Computed values

formula & space group & system & theory & remark & result \\
\hline
amorphous InGaZnO4 & - & O atom (bonded to 2 In and 1 Ga; 2.47 Å from the defect) at interstitial H (charge +1; as a hydroxyl; nearest metals Ga at 2.4 Å, Ga at 2.6 Å, In at 2.7 Å, In at 2.8 Å and In at 2.8 Å) & LAK on r²SCAN geometries & such values missed their lab check; a learned potential made the glass & ¹⁷O NMR quadrupolar coupling parameter C_Q 5.11 MHz \\
Ru(0001), with a quarter layer of O in hcp hollows (2×2) & - & surface Ru atom (bonded to 9 Ru, and to O of the adsorbate; 1.2 Å below the adsorbate-free surface's top heavy atom; one of 2 alike) beside reacted O3 (split into O (on Ru) and O2 (on Ru)), coverage 0.99 per nm² & RPBE ΔSCF on r²SCAN+rVV10 geometries & other products may be lower & binding energy Eb of the ruthenium 3d5/2 level with respect to the Fermi energy after calibration to one experimental line 279.87 eV; Ru 3d5/2 chemical shift referenced to the substrate's own Ru 3d5/2 line -0.13 eV \\
elemental silicon & Fd-3m & C on an interstitial site at the 90° Lomer dislocation, Burgers vector 1/2⟨110⟩, line along ⟨110⟩, glide plane (001), core structure: 5/7 ring, one defect per 15.4 Å of line & r²SCAN & the crystal between the cell's cores is strongly sheared & dNN(C) at the dislocation core, q = 0 1.76 angstrom; Löwdin atomic charge of C at the dislocation core (defect charge state 0) -0.99 e; distance of the lowest-energy site from the dislocation core centre, charge state 0 6.3 angstrom; ΔV/V (Voronoi) of its most favorable site in the clean core (q = 0) -1.1 % \\
gas-phase reaction Rh(thd)(CO)2 → Rh(CO)2 + thd & - & thd: 2,2,6,6-tetramethyl-3,5-heptanedionato & a collision-limit estimate on ωB97M(2)//PBE0-D3(BJ) & not checked against measurements & upper-limit estimate of log10(k∞ / s⁻¹) at T = 200 °C -26.4; upper-limit estimate of log10(k∞ / s⁻¹) at T = 300 °C -17.8; upper-limit estimate of log10(k∞ / s⁻¹) at T = 400 °C -11.8 \\
zinc blende gallium monoarsenide & F-43m & F_As, lowest formation energy configuration for each q & HSE & - & (0/2+) CTL above the VBM 0.57 eV; ∂(ε(+2/0) − E_VBM)/∂P -69 meV/GPa; d(EC − ET)/dp, +2/0 level 187 meV/GPa \\
one Rh atom on defect-free freestanding single-layer 1H-TaS2 & - & - & r²SCAN+rVV10 on rev-vdW-DF2 geometries & not checked against measurements; a trap on the path costs more to leave; noisy, as this method makes the sheet falsely magnetic & penetration barrier through the sheet from the landing site 2.44 eV \\
neutral Y atom interacting with a neutral Ta atom in vacuum & - & ΔE = E_pair − ΣE_atom, lowest electronic state identified & scalar-relativistic MP2 & not checked against measurements & V(r = 0.4 Å) 6596.6 eV; V(r = 0.45 Å) 4646.1 eV; V(r = 0.5 Å) 3296.3 eV; V(r = 0.6 Å) 1718.6 eV; V(r = 0.7 Å) 972.3 eV; V(r = 0.8 Å) 580.8 eV \\
monoclinic P21/c HfO2 with 12.5% of the cation sites substituted by P and 3.12% left vacant for charge compensation & - & σ = 0, single SQS configuration, Hf27P4O64 & r²SCAN+rVV10 & - & effective number of nearest neighbors of P 4.0; average bond length lav of P 1.549 angstrom; effective number of nearest neighbors of Hf 6.3; average bond length lav of Hf 2.112 angstrom; effective number of nearest neighbors of O 2.6; average bond length lav of O 1.964 angstrom \\
ordered Hf0.5Zr0.5O2 & Pc & Co_i diffusion, an ordered alloy, path: the lowest for long-range travel along one line, charge +3 & GGA-PBEsol & a change of spin could lower the barrier; a rival form or path lies close; the supercell may bias an open shell's anisotropy; not checked against measurements & strain derivative of the migration barrier for biaxial strain in the (001) plane (tensile positive) -43 meV/%; slope of the hopping barrier versus tensile strain for uniaxial loading along [100] -20 meV/% \\
a-GaZnO (Ga:Zn = 2:1) & - & Zn atom (neighbours O at 1.95, 2.02, 2.06 and 2.08 Å; H at 1.74 Å; nearest metal Ga at 2.79 Å; 1.74 Å from the defect) at interstitial H (charge 0; as H on metal; nearest metals Zn at 1.7 Å, Zn at 1.8 Å, Zn at 2.1 Å, Ga at 3.3 Å and Ga at 3.5 Å) & LAK on r²SCAN geometries & a learned potential made the glass; this form is never the stable one in HSE06 & s-channel spin population in the atom's projector augmented-wave sphere -0.014 electrons; p contribution to the atom's net spin in its projector augmented-wave (PAW) sphere -0.006 electrons; spin-up minus spin-down d occupation in the atom's PAW sphere 0.084 electrons \\
gaseous GaH(NEtMe)⁺ & - & singlet, cation of: (ethylmethylamido)hydridogallium & ωB97X-D3(BJ) & - & net Hirshfeld charge on the Ga atom 0.77 e; Hirshfeld (stockholder) charge of the terminal H directly attached to the central Ga 0.00 e; NMeEt ligand charge (Hirshfeld) 0.24 e \\
Σ17 (410)[001] symmetric tilt grain boundary in rock-salt TiN & - & - & PBEsol + Landauer transport & the same calculation in r2SCAN missed its lab check on pure metals' clean boundaries & resistance–area product (RA) 2.61 fΩ m²; mean reflection coefficient for electrons 75.3 %; Landauer–Büttiker conductance per unit area 0.2882 ×10¹⁵ S/m² \\
the reaction Ir(CH2CHCH2)(CO)2* → Ir(CO)2* + CH2CHCH2* on Ir(111) & - & - & harmonic transition-state theory on optB88-vdW//rev-vdW-DF2 & the same calculation in rev-vdW-DF2 missed its lab check on barriers & log10 k_fwd (s⁻¹) at 200 °C 5.1; log10 k_fwd (s⁻¹) at 300 °C 6.5; log10 k_fwd (s⁻¹) at 400 °C 7.5; log10 of the backward rate constant in site⁻¹ s⁻¹ at 300 °C and unit coverages 5.2 \\
gas-phase reaction InH2Et → InHEt + H & - & - & ωB97M(2)//PBE0-D3(BJ) & not checked against measurements & bond dissociation enthalpy, ΔH_298 298.3 kJ mol⁻¹ \\
dissociative electron attachment to gas-phase Al(NCO) giving NCO⁻ and Al & - & - & PBE0-D3(BJ)//ωB97X-D3(BJ) & not checked against measurements & thermochemical threshold at 0 K 1.77 eV \\
ferroelectric Pca2_1 HfO2(001) film sandwiched between Ru(0001) electrodes under short-circuit conditions & - & hcp ruthenium constrained to the film's in-plane cell, film 8 cationic layers thick, one domain, sharp interfaces, polarization defined against the cubic fluorite parent & RPBE on r²SCAN+rVV10 geometries & not checked against measurements; the electrode is strained by up to 6.4% & out-of-plane electric field in the film (negative when opposite to the polarization) 1.1 MV/cm \\
gas-phase dissociative ionization e⁻ + TiCl4(PMe3) → TiCl3(PMe3)⁺ + Cl + 2 e⁻ & - & - & PBE0-D3(BJ)//ωB97X-D3(BJ) & not checked against measurements & thermochemical threshold at 0 K 10.09 eV \\
hydroxylated m-ZrO2(-111) with 4.5 × 10¹⁴ bridging OH/cm² & - & reaction MoCl5 → MoCl4* + Cl* at a full inhibitor layer of bis(dimethylamino)dimethylsilane (bound by SiMe2(NMe2)2 + H* → SiC4H12N* + C2H7N; 2.3 per nm²), less one molecule per cell,, cell footprint 1.33 nm², gas pressure set to 10 Pa & transition-state theory on optB88-vdW//r²SCAN+rVV10 & not checked against measurements; from a constrained structure, not a true saddle; in the adsorbed product the ligand only bridges to the surface; other bonds change too; the product can fall back, so it assumes a further step that takes 1 s; with estimated vibrations & log10 of the net rate per site in s⁻¹ at 250 °C, ignoring competing reactions -1.2; log10 of the net rate per site in s⁻¹ at 400 °C, ignoring competing reactions -0.9; log10 of the net rate per site in s⁻¹ at 550 °C, ignoring competing reactions -0.7 \\
a-InZnO (In:Zn = 1:5) & - & O atom (bonded to 4 Zn; to 5 Zn without the defect; 3.04 Å from the defect) at an O vacancy holding one H (charge -1; as H on metal; the missing O was bonded to 4 Zn; nearest metals Zn at 1.8 Å, Zn at 1.9 Å, Zn at 2.2 Å, Zn at 2.8 Å and Zn at 3.4 Å) & r²SCAN & not checked against measurements; a learned potential made the glass; it may ionize in a larger cell; metals trap two of the electrons, and in HSE06 such forms are almost never as stable as charge +1; without the cell's charged background, about 0.2 eV higher per unit of positive charge; with the core hole its sign may differ & ΔEB(O 1s, initial state) with respect to the pristine-film O average 0.67 eV; ΔEB(O 1s, initial state) with respect to the same site in the defect-free cell 0.08 eV \\
gas-phase conversion of AlH(CH3)2 to AlH(CH3O)(CH3) via protonolysis by CH3OH with release of CH4 & - & - & ωB97M-V//ωB97X-D3(BJ) & - & ΔHr(T = 298 K) -145.0 kJ mol⁻¹; ΔG of reaction at 100 °C and 1 bar -134.4 kJ mol⁻¹; ΔG of reaction at 200 °C and 1 bar -131.5 kJ mol⁻¹; ΔG of reaction at 300 °C and 1 bar -128.5 kJ mol⁻¹; ΔG of reaction at 400 °C and 1 bar -125.4 kJ mol⁻¹ \\
SiH2OH* → SiHOH* + H* on the Si-terminated tetragonal MoSi2(112) surface & - & - & optB88-vdW//rev-vdW-DF2 & not checked against measurements & reaction energy with each species adsorbed separately -0.27 eV \\
clean Mo(110) surface & - & surface Mo atom (bonded to H and 10 Mo; level with the adsorbate-free surface's top heavy atom; one of 2 alike) beside reacted PhSH (split into C6H5S (on Mo) and H (on Mo)), coverage = 0.89/nm2 & r²SCAN on r²SCAN+rVV10 geometries & other products may be lower & ground-state q_Bader(Mo) 0.09 e; Bader atomic charge q(Mo) in the core-hole final state, hole charge counted -0.35 e \\
gallium mononitride & P63mc & wurtzite, [2-1-10] tension at a fixed hydrostatic pressure of 8 GPa, other stress components relaxed, stress and strain relative to the hydrostatic state & r²SCAN & - & min. phonon freq. (20% tensile strain, small-supercell q-points, excl. Γ acoustic modes, imaginary if < 0) 2.73 THz \\
reaction Al(CH3)2Cl* → Al(CH3)Cl* + CH3* on Al/Co-terminated CoAl(110) precovered with 1.9 (EtCp) per nm² & - & in-plane cell area 1.6 nm² & harmonic transition-state theory on optB88-vdW//rev-vdW-DF2 & the same calculation in rev-vdW-DF2 missed its lab check on clean surfaces' barriers; the program warned about an electronic state; it may split as it lands; may be too fast, as any rise to the separated fragments isn't counted & log10 k_fwd (s⁻¹) at 200 °C 7.7; log10 k_fwd (s⁻¹) at 300 °C 8.4; log10 k_fwd (s⁻¹) at 400 °C 8.9 \\